Calculated properties

r²SCAN run on kesterite-type CZSiS finished: D_calc = 4.04 g cm⁻³, energy above the convex hull of competing phases = -18 meV atom⁻¹, E_coh = 3.90 eV atom⁻¹ [expt.: Cu2ZnSiS4 (α, orthorhombic): density 3.94 g/cm³ (experimental density)]
GGA-PBE run on rubidium hexafluorotantalate(V) (space group R-3m) finished: D_calc = 4.22 g cm⁻³, energy above the convex hull of competing phases = -64 meV atom⁻¹, E_coh = 5.26 eV atom⁻¹